Calculated properties

## diamond cubic Si, substitutional Te paired with a single vacancy, charge +1, spin 1/2, about Cs symmetry, nucleus: Si with 4 Si at 2.36 Å, 3.81 Å from the atom with the most spin
r2SCAN on HSE06 geometries results
N↑ − N↓ in the atom's Voronoi cell: 0.036 electrons

## monoclinic HfO2 (P21/c), Sn on Hf's site, charge -1, spin 1/2, about C1 symmetry, nucleus: Hf with 7 O at 2.06 to 2.23 Å, 4.0 Å from the atom with the most spin, mean of 2 alike
DD-PBE0 on HSE06 geometries results
remark: this charge is never the stable one
N↑ − N↓ in the atom's Voronoi cell: 0.010 electrons

## 4H-SiC (P63mc), P at the Si position paired with a C interstitial, 4H polytype, charge 0, spin 1/2, on the hexagonal site of Si, about Cs symmetry, nucleus: C with 1 C at 1.40 Å and 3 Si at 1.83 to 1.88 Å, 1.4 Å from the atom with the most spin
r2SCAN on HSE06 geometries results
N↑ − N↓ in the atom's Voronoi cell: 0.117 electrons

## β-Si3N4, missing Si atom paired with O in an interstitial position, charge -3, spin 1/2, about Cs symmetry, nucleus: Si with 4 N at 1.62 to 1.79 Å, 4.82 Å from the atom with the most spin
DD-PBE0 on HSE06 geometries results
N↑ − N↓ in the atom's Voronoi cell: 0.001 electrons

## low quartz (SiO2), C at the O position, charge -1, spin 1/2, about C1 symmetry, nucleus: Si with 3 O at 1.65 to 1.66 Å and 1 C at 1.74 Å, 1.74 Å from the atom with the most spin
PBEsol on HSE06 geometries results
N↑ − N↓ in the atom's Voronoi cell: 0.043 electrons

## hafnon (HfSiO4), N at the O position, charge +3, spin 1, about C1 symmetry, nucleus: Si with 4 O at 1.58 to 1.77 Å, 2.4 Å from the atom with the most spin
PBEsol on HSE06 geometries results
remark: this charge is never the stable one; a lower, rearranged state exists
N↑ − N↓ in the atom's Voronoi cell: 0.023 electrons